DFT results

At the DD-PBE0 on HSE06 geometries level, the point defect Pd_Zn in wurtzite ZnO (charge 0, spin 1, about Cs symmetry, nucleus: Zn with 4 O at 1.97 to 1.98 Å, 3.2 Å from the atom with the most spin) shows a quadrupole coupling eQVzz/h of ⁶⁷Zn of 3.14 MHz and a net spin on the atom (in its Voronoi cell) of 0.002 electrons.